DFT results

PtWCl6 (Pmmm) was studied in r²SCAN+rVV10, where its largest atom-resolved magnetic moment equals 0.94 μB, its volume magnetization μ0M equals 0.00 T and its ferromagnetic stabilization energy relative to the lowest competing magnetic order equals -111 meV per magnetic atom.